We ran N12 on a 2D sheet of HfSe8Ti2V and found that its DOS within ~0.4 eV of EF is 0.430 states/eV per atom, its spin polarization around the Fermi energy is 48.43 % and its maximum local spin moment is 1.098 Bohr magnetons.
We ran r²SCAN on Cr replacing vanadium (Cr_V) (5-fold site) in C4Ti2V3 (space group C2/m) (sublattice concentration 1/9) and found that its DOS within ~0.4 eV of EF is 0.427 states/eV per atom.
When Bi replacing Ge (Bi_Ge) in GeIr2Mg4Si (space group P-6m2) (sublattice concentration 1/4) is calculated with rev-vdW-DF2, the DOS within ~0.4 eV of EF is 0.224 states/eV per atom.
When BaCuIr4Sb3Sr (space group I212121) is calculated with LDA (VWN), the DOS within ~0.4 eV of EF is 0.569 states/eV per atom.